DFT results

WC run on BaCa2Ta2O8 in R3m (remark: doubtful: the cell and its end members may not have kept one structure) finished: energy relative to the composition-weighted average of Ba3Ta2O8 and Ca3Ta2O8 in their R-3m forms = 62.80 meV per atom
r2SCAN run on rhombohedral Ba2CaTa2O8 in R-3m, #166 (remark: doubtful: the cell and its end members may not have kept one structure) finished: energy relative to the composition-weighted average of Ba3Ta2O8 and Ca3Ta2O8 in their R-3m forms = 52.07 meV per atom